DFT results

a Ge vacancy near the interface of SiO2 on Si0.75Ge0.25(001) strained to Si, 7.7 Å into the Si0.75Ge0.25 from interface 1, at a site bonded to 1 Ge + 3 Si; DFT-HSE06 (remark: one site in one model; not converged with the cell's size; this method missed its lab check); (-1/-2) charge transition level above the a-SiO2 VBM: 4.36 eV; E_C − E_t (-1/-2, a-SiO2): 3.11 eV
H interstitial (H_i) near the interface, o-Hf0.5Zr0.5O2(100) on a-SiO2, distance to interface 1 = 0.9 Å, in a-SiO2, CN(O) = 1 at q = +1, CN(Si) = 1 at q = -1; DFT-HSE06 (remark: one site in one model; a metastable level; the H stays a proton, with its electrons on the stack's own atoms; this method missed its lab check); (0/-1) charge transition level above the a-SiO2 VBM: 3.10 eV; E_C − E_t (0/-1, a-SiO2): 4.37 eV
near-interface H interstitial in nitrided SiO2/4H-SiC on the polar faces, 1.0 Å into the amorphous SiO2 from interface 2, the C face, (000-1), of 4H-SiC against nitrided SiO2, bonded to 1 O at charge +1, bonded to 1 O at charge -1; DFT-HSE06 (remark: one site in one model; the H stays a proton, with its electrons on the stack's own atoms; this method missed its lab check); (0/-1) charge transition level above the a-SiO2 VBM: 3.67 eV; E_C − E_t (0/-1, a-SiO2): 3.80 eV
an O vacancy near the interface of SiO2 on the polar faces of GaN, 1.2 Å into the amorphous SiO2 from interface 1, the Ga face, (0001), of GaN against SiO2, at a site bonded to 1 Ga + 1 Si; DFT-HSE06 (remark: one site in one model; a metastable level; this method missed its lab check); (+1/0) charge transition level above the a-SiO2 VBM: 3.08 eV; E_C − E_t (+1/0, a-SiO2): 4.39 eV
vacant N site near the interface of SiO2 on Si3N4, within a-Si3N4, 4.6 Å beyond interface 1, first shell of 3 Si; DFT-HSE06 (remark: one site in one model; the glass itself may hold the carrier; not converged with the cell's size; this method missed its lab check); (-2/-3) charge transition level above the a-SiO2 VBM: 6.61 eV; E_C − E_t (-2/-3, a-SiO2): 0.86 eV
O vacancy near the interface of SiO2-on-Si(001) (structure model 2), within a-SiO2, 0.2 Å beyond interface 1, first shell of 2 Si; DFT-HSE06 (remark: one site in one model; one charge is only metastable; not converged with the cell's size; this method missed its lab check); (+2/0) charge transition level above the a-SiO2 VBM: 2.64 eV; E_C − E_t (+2/0, a-SiO2): 4.83 eV
interstitial hydrogen close to the interface of m-HfO2(001) with amorphous SiO2, monoclinic HfO2 region, 4.7 Å from interface 1, coordination changing from 1 O at q = +1 to 3 Hf at q = -1; DFT-HSE06 (remark: one site in one model; a metastable level; the H stays a proton, with its electrons on the stack's own atoms; this method missed its lab check); (0/-1) charge transition level above the a-SiO2 VBM: 3.30 eV; E_C − E_t (0/-1, a-SiO2): 4.17 eV
vacant O site near the boundary between non-crystalline SiO2 and non-crystalline InGaZnO4, z = 6.4 Å into a-InGaZnO4 (z = 0 at interface 1), bonding neighbors: 1 Ga, 1 In, 1 Zn; DFT-HSE06 (remark: one site in one model; one charge is only metastable; the glass itself may hold the carrier; a nearby site is lower; a lower state of another sort isn't counted; a lower structure may be missing; this method missed its lab check); (+2/0) charge transition level above the a-SiO2 VBM: 3.00 eV; E_C − E_t (+2/0, a-SiO2): 4.48 eV